formula & system & functional & remark & spin-up minus spin-down s-electron count in the atomic PAW sphere [electrons] & p contribution to the atom's net spin in its projector augmented-wave (PAW) sphere [electrons] & local d spin magnetization in the PAW sphere [electrons] \\
\hline
amorphous InGaZnO4 of low density (4.75 g/cm³) & Zn atom (neighbours O at 2.05, 2.06, 2.07, 2.08 and 2.17 Å; nearest metal Ga at 2.82 Å; 3.05 Å from the defect) at an O vacancy with one H 3.6 Å away (charge 0; as H on metal; the missing O was bonded to 1 In, 2 Ga and 1 Zn; the metals nearest to the vacant site are Ga at 1.8 Å, Zn at 2.7 Å, Ga at 3.0 Å, Ga at 3.4 Å and Ga at 3.7 Å) & LAK on r²SCAN geometries & a learned potential made the glass; this form is never the stable one in HSE06 & 0.002 & 0.001 & 0.002 \\